Crystal  Space group  System  Method  Result
orthorhombic Al1 Co3 Hf2  Cmmm  -  PBEsol+DMFT  largest lasting magnetic moment of any d shell in the paramagnetic regime 0.422 μB; largest instantaneous d-shell moment m$_{inst}$ 1.462 μB; QP mass enhancement 1.651
Zr3VC4  Cmmm  on the lattice of Zr3TaC4  PBEsol+DMFT  largest lasting magnetic moment of any d shell in the paramagnetic regime 0.233 μB; largest instantaneous d-shell moment m$_{inst}$ 1.751 μB; QP mass enhancement 1.141
Mn3AgN  P-4m2  -  PBEsol+DMFT  largest lasting magnetic moment of any d shell in the paramagnetic regime 3.116 μB; largest instantaneous d-shell moment m$_{inst}$ 3.377 μB
NbTeS4  C2/m  -  PBEsol+DMFT  largest lasting magnetic moment of any d shell in the paramagnetic regime 0.447 μB; largest instantaneous d-shell moment m$_{inst}$ 1.726 μB; QP mass enhancement 1.347